DFT results

r²SCAN+rVV10 run on In2MgSe2S2 (space group R-3m, #166) finished: density-of-states mass of the electrons = 0.17 mₑ, electron mass in the lightest direction = 0.16 mₑ, electron mass in the heaviest direction = 0.23 mₑ, electrons' distance to the next band at their edge = 1.16 eV, density-of-states mass of the holes = 8.13 mₑ, hole mass in the lightest direction = 1.88 mₑ
r2SCAN meta-GGA run on α-SnS (space group Pnma) finished: density-of-states mass of the electrons = 0.49 mₑ, electron mass in the lightest direction = 0.24 mₑ, electron mass in the heaviest direction = 0.49 mₑ, electrons' distance to the next band at their edge = 0.98 eV, density-of-states mass of the holes = 1.65 mₑ, hole mass in the lightest direction = 0.50 mₑ [experiment: electron mass 0.45 m_e (density-of-states, approximate), hole mass 0.95 m_e (orthorhombic, density-of-states)]
r²SCAN+rVV10 run on ThAsBr (space group Pmmn, #59) finished: density-of-states mass of the electrons = 4.46 mₑ, electron mass in the lightest direction = 0.59 mₑ, electron mass in the heaviest direction = 9.30 mₑ, electrons' distance to the next band at their edge = 0.50 eV, density-of-states mass of the holes = 1.30 mₑ, hole mass in the lightest direction = 0.17 mₑ
r²SCAN+rVV10 run on PbCN2 (space group C2/m, #12) finished: density-of-states mass of the electrons = 0.60 mₑ, electron mass in the lightest direction = 0.43 mₑ, electron mass in the heaviest direction = 0.83 mₑ, electrons' distance to the next band at their edge = 0.77 eV, density-of-states mass of the holes = 2.35 mₑ, hole mass in the lightest direction = 0.35 mₑ
r2SCAN meta-GGA run on CrOsAs4 (space group P2/m) finished: density-of-states mass of the electrons = 2.39 mₑ, electron mass in the lightest direction = 0.67 mₑ, electron mass in the heaviest direction = 5.11 mₑ, electrons' distance to the next band at their edge = 0.18 eV, density-of-states mass of the holes = 2.48 mₑ, hole mass in the lightest direction = 0.82 mₑ
r2SCAN meta-GGA run on SnI2 (space group Pmmn, #59) finished: density-of-states mass of the electrons = 1.55 mₑ, electron mass in the lightest direction = 0.08 mₑ, electron mass in the heaviest direction = 6.07 mₑ, electrons' distance to the next band at their edge = 0.00 eV, density-of-states mass of the holes = 1.39 mₑ, hole mass in the lightest direction = 0.23 mₑ
r2SCAN meta-GGA run on GeCl2 (space group Pnma, #62) finished: density-of-states mass of the electrons = 2.71 mₑ, electron mass in the lightest direction = 0.34 mₑ, electron mass in the heaviest direction = 3.34 mₑ, electrons' distance to the next band at their edge = 0.24 eV, density-of-states mass of the holes = 3.82 mₑ, hole mass in the lightest direction = 1.77 mₑ
r2SCAN meta-GGA run on Zn5Se4I2 (space group P-4m2, #115) finished: density-of-states mass of the electrons = 0.18 mₑ, electron mass in the lightest direction = 0.18 mₑ, electron mass in the heaviest direction = 0.22 mₑ, electrons' distance to the next band at their edge = 1.25 eV, density-of-states mass of the holes = 4.15 mₑ, hole mass in the lightest direction = 0.90 mₑ